Computed values

chalcopyrite silver aluminum sulfide (space group I-42d), Ti-for-Al substitution, 1 of 8 replaced | r2SCAN | total spin moment per cell: 0.999 μ_B | largest local magnetic moment (spin contribution): 0.858 μ_B
chalcopyrite zinc germanium phosphide, Co-for-Ge substitution, 1 of 8 replaced | r2SCAN | total spin moment per cell: 1 μ_B | largest local magnetic moment (spin contribution): 1.097 μ_B
tetragonal In3PAsSb (space group P-4m2), neutral missing P atom (site 1 of 2), 24-site supercell | LDA (remark: doubtful) | total spin moment per cell: 0.000 μ_B | largest local magnetic moment (spin contribution): 0.000 μ_B
rhombohedral Sc6TeO12 (space group R-3), Pb-for-Sc substitution, 1 of 12 replaced | PBEsol+U | total spin moment per cell: 0.929 μ_B | largest local magnetic moment (spin contribution): 0.250 μ_B
orthorhombic Ba4Ti3O10 (space group Fmm2), vanadium-for-Ti substitution (site 1 of 2), 1 of 6 replaced | r2SCAN | total spin moment per cell: 1 μ_B | largest local magnetic moment (spin contribution): 0.823 μ_B
orthorhombic RbGd2CuS4 (space group Cmcm), Lu-for-Gd substitution, 12.5% Lu-doped | r2SCAN | total spin moment per cell: 49 μ_B | largest local magnetic moment (spin contribution): 6.989 μ_B
orthorhombic SrBi2S4 (space group Cmcm), As-for-S substitution (next to 4 Bi), 6.25% As-doped | r2SCAN | total spin moment per cell: 1 μ_B | largest local magnetic moment (spin contribution): 0.579 μ_B
K2PbO3 (space group Cmc21), Bi substituting for Pb, 1 in 6 | vdW-DF-cx (remark: doubtful: the moment doesn't fit the electron count, so bands are partly filled on this k-mesh) | total spin moment per cell: 0.890 μ_B | largest local magnetic moment (spin contribution): 0.162 μ_B
monoclinic ZrGeO4 (zirconium germanate) (space group C2/c), Ir-for-Ge substitution, 1 of 4 replaced | r2SCAN | total spin moment per cell: 1 μ_B | largest local magnetic moment (spin contribution): 0.675 μ_B
molybdenum trioxide-II (space group P21/m), Sn-for-Mo substitution, 1 of 8 replaced | vdW-DF | total spin moment per cell: 2 μ_B | largest local magnetic moment (spin contribution): 0.910 μ_B
tetragonal PbTiO3 (space group P4mm), Ta substituting for Pb, 1 in 8 | r²SCAN+rVV10 (remark: doubtful: the cell isn't fully relaxed) | total spin moment per cell: 1 μ_B | largest local magnetic moment (spin contribution): 0.108 μ_B
Fe5Si3 (space group P63/mcm), Sb substituting for Fe (15-fold site), 1 in 20 | HSEsol (remark: doubtful) | total spin moment per cell: 39.77 μ_B
GeSH2 (space group Cm), neutral S-on-Ge antisite, 36-atom cell | r²SCAN+rVV10 | total spin moment per cell: 2 μ_B | largest local magnetic moment (spin contribution): 0.516 μ_B
rhombohedral Ga4Al3N7 (space group R3m), C-for-N substitution (site 7 of 7), 4.76% C-doped | mBEEF (remark: doubtful) | total spin moment per cell: 0.120 μ_B | largest local magnetic moment (spin contribution): 0.033 μ_B
tetragonal CuBS2 (space group I-42d), Sn-for-B substitution, 1 of 8 replaced | PBEsol+D3(BJ) (remark: doubtful) | total spin moment per cell: 0.037 μ_B | largest local magnetic moment (spin contribution): 0.006 μ_B
tetragonal Cs3CdCl5 (space group I4/mcm), Li-for-Cd substitution, 1 of 4 replaced | PBEsol | total spin moment per cell: 1 μ_B | largest local magnetic moment (spin contribution): 0.140 μ_B
orthorhombic beryllium silicon nitride (space group Pna21), Co-for-Si substitution, 1 of 8 replaced | r2SCAN | total spin moment per cell: 5 μ_B | largest local magnetic moment (spin contribution): 2.935 μ_B
tetragonal Mg2Ac4Ni2O11N (space group P4/mmm), middle pair | r2SCAN | total spin moment per cell: 2 μ_B | largest local magnetic moment (spin contribution): 0.592 μ_B
orthorhombic RbAlS2 (space group Ama2), P-for-S substitution (5-fold site), 1 of 16 replaced | PBEsol | total spin moment per cell: 1 μ_B | largest local magnetic moment (spin contribution): 0.405 μ_B
orthorhombic Rb2Pt3S4 (space group Fmmm), Bi-for-S substitution, 1 of 16 replaced | r²SCAN+rVV10 | total spin moment per cell: 1 μ_B | largest local magnetic moment (spin contribution): 0.147 μ_B
SrIn2SnO6 (space group R3), neutral In-on-Sn antisite, 40-atom cell | r2SCAN | total spin moment per cell: 1 μ_B | largest local magnetic moment (spin contribution): 0.192 μ_B
orthorhombic ordered Cd0.125Zn0.875O (space group Pmm2), N-for-O substitution (site 1 of 5), 1 of 16 replaced | r²SCAN+D3(BJ)-ATM | total spin moment per cell: 1 μ_B | largest local magnetic moment (spin contribution): 0.432 μ_B
alpha-tin monosulfide, Ni-for-Sn substitution, 1 of 16 replaced | r²SCAN+rVV10 | total spin moment per cell: 2 μ_B | largest local magnetic moment (spin contribution): 1.329 μ_B
rhombohedral HgGeF6 (space group R-3), O-for-F substitution, 1 of 24 replaced | r²SCAN+D3(BJ) | total spin moment per cell: 1 μ_B | largest local magnetic moment (spin contribution): 0.845 μ_B
trigonal LiIO3 (lithium iodate) (space group P3), neutral missing I atom, 30-site supercell | PBEsol | total spin moment per cell: 0.999 μ_B | largest local magnetic moment (spin contribution): 0.081 μ_B
hexagonal RbAmCO5 (space group P63/mmc), neutral missing O atom (3-fold site), 48-site supercell | r2SCAN | total spin moment per cell: 24 μ_B | largest local magnetic moment (spin contribution): 4.497 μ_B
rhombohedral BeZn4S3Te2 (space group R3m), Ag-for-Zn substitution (site 3 of 4), 6.25% Ag-doped | r2SCAN (remark: doubtful: the moment doesn't fit the electron count, so bands are partly filled on this k-mesh) | total spin moment per cell: 0.556 μ_B | largest local magnetic moment (spin contribution): 0.087 μ_B
6H-Ba4Ta2O9 (space group P63/m), Na-for-Ba substitution (site 2 of 3), 1 of 8 replaced | PBEsol (remark: doubtful) | total spin moment per cell: 1 μ_B | largest local magnetic moment (spin contribution): 0.092 μ_B
rhombohedral LiBiZr2O6 (space group R3), F-for-O substitution (site 2 of 2), 8.33% F-doped | HLE16 | total spin moment per cell: 0.999 μ_B | largest local magnetic moment (spin contribution): 0.464 μ_B
monoclinic Cu2CdSiS2Se2 (space group C2), Ga-for-Cd substitution, 1 of 4 replaced | LDA (remark: doubtful) | total spin moment per cell: 0.000 μ_B | largest local magnetic moment (spin contribution): 0.000 μ_B
rhombohedral Sc2ZnO4 (space group R3m), neutral missing Sc atom (6-fold site), 28-site supercell | TASK | total spin moment per cell: 3.002 μ_B | largest local magnetic moment (spin contribution): 0.727 μ_B
Ba2IrO4 (space group P4/mmm), Cl substituting for O, 1 in 16 | r²SCAN+rVV10 (remark: not the ground state) | total spin moment per cell: 11 μ_B | largest local magnetic moment (spin contribution): 1.341 μ_B